HSE06 run on LiNbO3-type TiNiO₃ finished: mean AM spin splitting at the HSE06 level = 0.034 eV
r2SCAN run on Mn2Co4SiAs (I41/amd), (103) surface finished: E_surf = 2.15 J m-2